First-principles data

GGA-PBEsol predicts that a (100)-oriented tetragonal In5N2P2As surface [I-4m2] (7.9 Å thick layer) has a calculated band gap of 0.00 eV.
HSE06 hybrid DFT predicts that orthorhombic CuAgIn2S4 [Ama2] (remark: doubtful: the step to a band edge, which was taken from another method's bands, may not hold here) has a calculated band gap of 0.00 eV.